Calculated properties

SrAu2Zn2In in P-3m1 by r2SCAN meta-GGA (remark: metallic, and in good metals electrons carry most of the heat) → Pugh's ratio B/G 2.39, P-wave velocity VP 3.39 km/s, transverse wave speed cT 1.76 km/s, average sound velocity 1.97 km/s, characteristic Debye temperature Θ 210 K, theoretical minimum κL 0.50 W m-1 K-1
Zr4Ir3 in R-3m by r2SCAN meta-GGA (remark: metallic, and in good metals electrons carry most of the heat) → Pugh's ratio B/G 3.25, P-wave velocity VP 4.60 km/s, transverse wave speed cT 2.15 km/s, average sound velocity 2.42 km/s, characteristic Debye temperature Θ 267 K, theoretical minimum κL 0.68 W m-1 K-1
lead thiocyanate (Pb(SCN)2) in C2/c by r2SCAN+rVV10 → Pugh's ratio B/G 2.03, P-wave velocity VP 3.61 km/s, transverse wave speed cT 1.97 km/s, average sound velocity 2.20 km/s, characteristic Debye temperature Θ 248 K, theoretical minimum κL 0.60 W m-1 K-1
PdAu2Zn3 in P4/mmm by r2SCAN meta-GGA (remark: metallic, and in good metals electrons carry most of the heat) → Pugh's ratio B/G 5.36, P-wave velocity VP 3.72 km/s, transverse wave speed cT 1.44 km/s, average sound velocity 1.63 km/s, characteristic Debye temperature Θ 196 K, theoretical minimum κL 0.60 W m-1 K-1
Eu2Mg3H10 in C2/m by r2SCAN meta-GGA → Pugh's ratio B/G 1.67, P-wave velocity VP 4.63 km/s, transverse wave speed cT 2.67 km/s, average sound velocity 2.96 km/s, characteristic Debye temperature Θ 397 K, theoretical minimum κL 1.1 W m-1 K-1
AgTeSe3 in C2/m by r2SCAN+rVV10 → Pugh's ratio B/G 2.73, P-wave velocity VP 2.63 km/s, transverse wave speed cT 1.31 km/s, average sound velocity 1.47 km/s, characteristic Debye temperature Θ 143 K, theoretical minimum κL 0.31 W m-1 K-1
Ca2Pd4AgSb3 in P-4m2 by r2SCAN meta-GGA (remark: metallic, and in good metals electrons carry most of the heat) → Pugh's ratio B/G 6.23, P-wave velocity VP 3.81 km/s, transverse wave speed cT 1.38 km/s, average sound velocity 1.57 km/s, characteristic Debye temperature Θ 167 K, theoretical minimum κL 0.47 W m-1 K-1
Mn2Co3Ga in Cmmm by r2SCAN meta-GGA (remark: metallic, and in good metals electrons carry most of the heat) → Pugh's ratio B/G 1.66, P-wave velocity VP 5.97 km/s, transverse wave speed cT 3.45 km/s, average sound velocity 3.83 km/s, characteristic Debye temperature Θ 501 K, theoretical minimum κL 1.4 W m-1 K-1
ordered Mg0.5Zn1.5Hf in P4/mmm by r2SCAN meta-GGA (remark: metallic, and in good metals electrons carry most of the heat) → Pugh's ratio B/G 2.15, P-wave velocity VP 4.04 km/s, transverse wave speed cT 2.16 km/s, average sound velocity 2.42 km/s, characteristic Debye temperature Θ 277 K, theoretical minimum κL 0.69 W m-1 K-1
Y2NiAl8 in P4/mmm by r2SCAN meta-GGA (remark: metallic, and in good metals electrons carry most of the heat) → Pugh's ratio B/G 1.26, P-wave velocity VP 7.01 km/s, transverse wave speed cT 4.35 km/s, average sound velocity 4.80 km/s, characteristic Debye temperature Θ 546 K, theoretical minimum κL 1.3 W m-1 K-1
YTi4Co5 in P4/mmm by r2SCAN meta-GGA (remark: metallic, and in good metals electrons carry most of the heat) → Pugh's ratio B/G 1.80, P-wave velocity VP 6.02 km/s, transverse wave speed cT 3.40 km/s, average sound velocity 3.78 km/s, characteristic Debye temperature Θ 463 K, theoretical minimum κL 1.2 W m-1 K-1
Mg2Ni2Zn in Immm by r2SCAN meta-GGA (remark: metallic, and in good metals electrons carry most of the heat) → Pugh's ratio B/G 2.43, P-wave velocity VP 5.31 km/s, transverse wave speed cT 2.74 km/s, average sound velocity 3.06 km/s, characteristic Debye temperature Θ 371 K, theoretical minimum κL 0.99 W m-1 K-1